First-principles data

* ZrTaNb4N6 (C2/m): PET-OMat-S (machine-learned potential) volume 11 Å3/atom
* ZnSnS2 (No. 25): GGA-PBEsol ΔH_f -0.4 eV/atom
* NbWCr2N2 (P4mm): r²SCAN (remark: doubtful: it includes the strain energy of another functional's geometry) ΔH_f -0.5 eV/atom
* Sr2TiVO6 (No. 123): r²SCAN electronic DOS in a window of about ±0.2 eV centered on the Fermi energy 0.182 states/eV per atom, DOS spin polarization near E_F 99.46 %, max. atomic spin moment m_s 0.982 μB
* Fe3CoS2Se2 (No. 6), -1% uniaxial strain along [100]: PET-OMat-S (machine-learned potential) volume 13 Å3/atom
* Al4HfZrC5 (No. 160), -2.4% biaxial strain in the (0001) plane: GGA-PBEsol electronic DOS in a window of about ±0.4 eV centered on the Fermi energy 0.155 states/eV per atom, strain energy per atom 21.46 meV per atom, mean in-plane normal stress in the tension-positive convention -12.63 GPa
* Ti3Pd3GeSi2 (No. 189), -1.2% biaxial strain in the (0001) plane: r²SCAN strain along the (0001) plane normal 1.299 %
* V2TaNbS8 (No. 12): r²SCAN (remark: doubtful: it includes the strain energy of another functional's geometry) ΔH_f -0.9 eV/atom